First-principles data

r2SCAN+rVV10 run on MgBr₂(0001) [P3̄m1] covered by TeO₂(110) [P4₁2₁2] finished: work of separation = 0.16 J/m², shortest distance across = 3.40 Å, interface dipole = 0.04 eV
r2SCAN+rVV10 with HSE06 band edges run on Cu₂ZnGeSe₄(101) [I4̄2m] covered by InGaO₃(112̄0) [P6₃/mmc] finished: valence offset (film less substrate) = -2.92 eV, conduction offset (film less substrate) = -0.42 eV
r2SCAN with hybrid band edges run on amorphous Hf₀.₆Al₀.₄O₁.₈ in contact with GaN (remark: a learned potential made the glass) finished: hole barrier = 1.15 eV
r2SCAN with HSE06 band edges run on WIr/α-Ga₂O₃(112̄0) Schottky junction (remark: this method failed its lab check) finished: electron barrier = 0.82 eV, hole barrier = 3.81 eV